Crystal; Symmetry; Theory; Remark; Result
orthorhombic Nb2 Ni5 Pd5; Pmmm; r²SCAN; -; volume 13.5 Å³ per atom
FePdNi; P-6m2; RPA@PBEsol; doubtful: it includes the strain energy of another functional's geometry; formation energy -0.07 eV per atom